CHCHCCHO(ads) → CHCHCCH(ads) + O(ads) on the Ir(100) surface by harmonic transition-state theory on r²SCAN+rVV10//rev-vdW-DF2 (remark: the same calculation in rev-vdW-DF2 missed its lab check on barriers; the barrier may be too low, as DFT didn't follow the whole path) -> 200 °C forward rate constant, log10(k/s⁻¹) 0.5, 300 °C forward rate constant, log10(k/s⁻¹) 2.7, 400 °C forward rate constant, log10(k/s⁻¹) 4.3, log10 of the backward rate constant in site⁻¹ s⁻¹ at 300 °C and unit coverages 2.7